DFT results

- amorphous In2O3, O atom (of a hydroxyl; neighbours In at 2.22 Å (which has 5 O), In at 2.30 Å (6 O), In at 2.38 Å (6 O); H at 0.980 Å; 0.98 Å from the defect) at interstitial H (charge +1; as a hydroxyl; nearest metals In at 2.4 Å, In at 2.6 Å, In at 2.7 Å, In at 2.9 Å and In at 3.0 Å): r2SCAN with half a core hole (remark: such values missed their lab check; a learned potential made the glass) O K-edge onset energy relative to that of the same atom in the defect-free cell 2.30 eV, ΔE$_{centroid}$ (O K-edge XAS, relative to the same atom without the defect) 1.58 eV